First-principles data

[r²SCAN+rVV10] bare Rh(111) surface, Cl atom (bonded to 3 Rh of the surface) of reacted AlCl3 (split into AlCl2 (on Rh) and Cl (on Rh)), at a coverage of 1.01/nm² (remark: other products may be lower): shortest Cl(adsorbate)–Rh(surface) bond length = 2.40 angstrom, maximum Cl–Rh bond distance to the substrate = 2.42 angstrom, height h above the top non-H atom of the adsorbate-free slab = 1.9 angstrom